formula & symmetry & case & theory & result \\
\hline
MoC & Cmcm, #63 & at 8 GPa & r²SCAN+SOC & density of states within about 0.2 eV of the Fermi level 0.459 states/eV per atom; mean Fermi velocity 6.204 10⁵ m/s \\
FrAgCu2Se2 & C2/m, #12 & -2% biaxial strain in the (010) plane & r²SCAN+D3(BJ) & energy relative to the unstrained cell 2.962 meV/atom; mean in-plane stress, positive in tension -0.801 GPa \\
PdAuNiSn2 & P3m1 & -0.5% biaxial strain in the (10-10) plane & DFT-PBEsol & lowest optical phonon at the zone centre (negative if imaginary) 59.82 cm⁻¹ \\
AuIn3P2Se2 & P-4m2 & on the lattice of AgIn3P2Se2 & DFT-r2SCAN & lowest optical phonon at the zone centre (negative if imaginary) -25.77 cm⁻¹ \\
LaPdSb & F-43m, #216 & - & DFT-r2SCAN & formation energy -1.2 eV per atom \\
AgY2AsTe2 & I-4m2 & - & DFT-PBEsol & calculated band gap 0.6 eV \\
MnZn2CoSe4 & P-42m, #111 & +1.5% uniaxial strain along [001], other dimensions held & AM05 & density of states within about 0.2 eV of the Fermi level 0.751 states/eV per atom; spin polarisation near the Fermi level -11.27 %; largest spin moment on one atom 3.987 μB \\
YCuZnAl2 & I4mm, #107 & - & DFT-r2SCAN & resistivity times mean free path, ρλ (along c) 12.57 10⁻¹⁶ Ω m² \\